Calculations on a Fe substitutional on W in 2H-tungsten disulfide (1/8 substitution) with rVV10 yield a substitutional energy of 2.56 eV.